- rhombohedral Br4CdMg in R-3m: HSEsol calculated Eg^dir 4.47 eV, crystal density 4.35 g/cm^3, energy above the convex hull of competing phases 5 meV atom⁻¹
- rhombohedral B2S6Sr3 in R-3c: r2SCAN calculated E_gap 3.06 eV
- monoclinic PbS3 in P21/m: r2SCAN+rVV10 crystal density 4.73 g/cm^3, energy above the convex hull of competing phases 82 meV atom⁻¹, cohesive energy of the solid 3.34 eV atom⁻¹
- Ni4B3 in C2/c, interstitial Al: r2SCAN (remark: with the framework broken) E_bind (single Al interstitial) -1.78 eV
- trigonal Al4Mn2Ru3 in P-3m1, double counting: fixed, kelvin: 600: r2SCAN+DMFT at 600 K with a fixed double counting magnetic-ion PDOS normalized to the total DOS at the poorer DMFT gap edge (0 when the gap is absent or determined by a wide band) 0.00 %
- orthorhombic Co2Sc3Si3 in Cmcm: r2SCAN (remark: the magnetic order is undecided) net magnetization 0.00 μ_B/atom
- cubic OsRuZr2 in Fm-3m: r2SCAN mean atomic volume 17.4 Å3/atom
- monoclinic calcium metaborate in P21/c: r2SCAN calculated E_gap 7.24 eV